Task: estimate the r2SCAN+rVV10 result for monoclinic Rb₂PmYSe₄ (P2/m) (remark: 4f levels left out).
Answer: energy above hull (E_hull) 3 meV/atom and crystallographic density Dx 4.83 g cm⁻³

Task: estimate the r2SCAN+rVV10 result for RbHS3 (P21).
Answer: shortest H–S bond length 1.42 Å, nearest-neighbour spacing d(S–S) 2.06 Å and shortest Rb–S bond length 3.28 Å

Q: What does r2SCAN+rVV10 give for tetragonal Sn₄SbTe₃ (I4/mmm)?
A: The shortest Sn–Sb bond length is 3.06 Å and the shortest Sn–Te bond length is 3.12 Å.

Task: estimate the r2SCAN shifted to the HSE06 gap+SOC result for monoclinic AgBiSnS₃ (P2₁/m).
Answer: calculated E_onset − Eg 0.05 eV, absorption threshold for vertical transitions at α = 10 μm⁻¹ 1.73 eV, direct contribution to the absorption coefficient at 589 nm 28 per μm and maximum theoretical PV efficiency for a 0.5-micrometer-thick absorber (direct absorption only) 31.4 %

Q: What does r²SCAN give for tetragonal CaPd₁₂Sn₃ (P4/mmm)?
A: The electric field gradient Vzz at Ca is 0.25 ×10²¹ V/m², the ηQ(Ca) is 0.00, the abs(CQ) for Ca is 0.245 MHz and the highest Ca NQR frequency is 0.052 MHz.

Task: estimate the r2SCAN+U+rVV10 result for In2CrF6 (C2/m).
Answer: calculated band-gap energy 0.0 eV

Q: What does r²SCAN give for tetragonal SrHfPt₂ (P4/mmm)?
A: The bulk resistivity times mean free path along the axis where the product is largest is 16.5 ×10⁻¹⁶ Ω m².

Q: What does r2SCAN+rVV10 give for monoclinic C₆H₂N₆O₂ (P2₁/c)?
A: The elastic constant C44 is 19.3 GPa, the elastic constant C55 is 10.4 GPa, the elastic constant C66 is 32.4 GPa, the elastic constant C15 is 9.2 GPa, the elastic constant C25 is -1.8 GPa and the elastic constant C35 is 4.9 GPa.

Task: estimate the r²SCAN result for orthorhombic Ni₁₂CuB₅ (Immm).
Answer: Drude plasma frequency 2.65 eV, rms Fermi velocity ⟨v_F²⟩^(1/2) 2.26 ×10⁵ m/s, ρλ 16.8 ×10⁻¹⁶ Ω m², ωp,min 2.29 eV, largest principal value of ωp 3.03 eV and resistivity–mean free path product along the best axis 13.2 ×10⁻¹⁶ Ω m²

Q: What does r²SCAN give for monoclinic Sc₃Au₄Al₇ (C2/m)?
A: The density of states at the Fermi level with spin-orbit coupling is 0.32 per eV per atom.

Task: estimate the r²SCAN result for tetragonal Ti₃Ru₂Zn (P4/mmm).
Answer: DOS(EF) 0.19 per eV per atom

Q: What does r2SCAN shifted to the HSE06 gap give for BaNpO4(OH)·H2O (P-1)?
A: The absorption threshold for vertical transitions at α = 1 μm⁻¹ is 4.41 eV, the calculated E_onset − Eg is 0.83 eV, the absorption threshold for vertical transitions at α = 10 μm⁻¹ is 4.63 eV, the direct contribution to the absorption coefficient at 589 nm is 0.00 per μm and the maximum theoretical PV efficiency for a 0.5-micrometer-thick absorber (direct absorption only) is 0.2 %.

Q: What does r²SCAN give for monoclinic Mg₂Pd₅ (C2/c)?
A: The shortest Mg–Pd bond length is 2.67 Å.

Task: estimate the r²SCAN result for orthorhombic Nb₃WMn₄ (Pmmm).
Answer: ΔEf 0.1 eV/atom

Q: What does r²SCAN give for orthorhombic CeAsSe (Pnma)?
A: The bare Drude plasma energy is 0.93 eV, the unscreened plasma energy (minimum over polarisation directions) is 0.12 eV, the lowest plasmon frequency is 16.47 eV, the opaque-surface solar absorptance α_sol is 63 %, the T_vis of a 10 nm film is 31 % and the spectral width of the hyperbolic regime is 0.00 eV.

Q: What does r²SCAN give for tetragonal YPd₁₄Sn (P4/mmm)?
A: The Fermi-level DOS projected onto Y 4d orbitals (per eV per Y atom) is 0.18, the Fermi-level DOS projected onto Pd 4d orbitals (per eV per Pd atom) is 0.95, the Fermi-level DOS projected onto Sn 5s orbitals (per eV per Sn atom) is 0.11 and the Fermi-level DOS projected onto Sn 5p orbitals (per eV per Sn atom) is 0.40.

Task: estimate the r2SCAN+rVV10 result for monoclinic LaCuMgTe₃ (P2₁/m).
Answer: ΔEf -1.1 eV/atom

Q: What does r²SCAN give for BaPdAgSn2 (I-4m2)?
A: The average volume per atom is 26 Å3/atom.

Q: What does r2SCAN+U give for tetragonal Mg₁₄ZnFeO₁₆ (P4/mmm)?
A: The average partial charge on magnesium by Bader partitioning is 1.74 e, the average partial charge on zinc by Bader partitioning is 1.30 e, the average partial charge on iron by Bader partitioning is 1.39 e and the average partial charge on oxygen by Bader partitioning is -1.69 e.

Task: estimate the r2SCAN+rVV10 result for trigonal KHgRuCl₆ (P312).
Answer: calculated lowest direct bandgap 0.43 eV and calculated band gap in the presence of spin-orbit coupling 0.42 eV

Q: What does r²SCAN give for LaIr6Sn4 (P-6m2)?
A: The shortest Ir–Sn bond length is 2.61 Å and the shortest La–Sn bond length is 3.29 Å.

Q: What does r²SCAN give for orthorhombic TiTaPt₂ (Cmmm)?
A: The calculated band-gap energy is 0.0 eV.

Task: estimate the r2SCAN+U result for PbCoPtO6 (P-31c).
Answer: ΔEf -0.9 eV/atom

Task: estimate the r²SCAN result for orthorhombic LaPt₂Ga (Pnma).
Answer: bulk resistivity times mean free path along the axis where the product is largest 37.6 ×10⁻¹⁶ Ω m²

Task: estimate the r²SCAN result for cubic PdPtAgBi (F4̄3m).
Answer: small-sphere absorption in water over the 400–700 nm range 12 μm²/μm³ and small-sphere absorption in water over the 700–1350 nm range 8.1 μm²/μm³

Task: estimate the r²SCAN result for orthorhombic RuRhPt (Imm2).
Answer: small-sphere absorption in water over the 400–700 nm range 6.4 μm²/μm³ and small-sphere absorption in water over the 700–1350 nm range 1.5 μm²/μm³

Task: estimate the r²SCAN result for tetragonal BaRhZn₂Ge (P4/mmm).
Answer: DOS(EF) 0.60 per eV per atom

Task: estimate the r2SCAN+rVV10 result for trigonal RbLiReCl₆ (P3̄1c).
Answer: ΔEf -1.5 eV/atom

Q: What does r²SCAN give for orthorhombic V₆Mn₅Ir (Immm)?
A: The bulk modulus B0 is 113 GPa.

Q: What does r2SCAN+rVV10 give for monoclinic Zn(H₂SO₄)₂(HSO₄)₂ (P2₁/c)?
A: The modulus of rigidity is 15.6 GPa, the Young's modulus E is 38.7 GPa, the Poisson ratio (ν) is 0.24, the crystallographic density Dx is 2.67 g cm⁻³, the bulk modulus of elasticity is 21.4 GPa and the universal elastic anisotropy index is 1.5.

Q: What does r²SCAN give for tetragonal LaAg₂O₄ (I4₁/a)?
A: The electron effective mass mn* (density of states) is 3.8 m0, the conduction band effective density of states Nc at room temperature is 1.8e+20 cm^-3, the energy separation to the next conduction band of the same spin is 0.12 eV, the hole effective mass is 13 m0, the DOS effective mass m*_DOS (holes) is 14 m0 and the hole effective density of states (Nv) at room temperature is 1.3e+21 cm^-3.

Q: What does r²SCAN give for NdNi9Si2 (I41/amd)?
A: The shortest Ni–Si bond length is 2.31 Å and the shortest Nd–Ni bond length is 3.02 Å.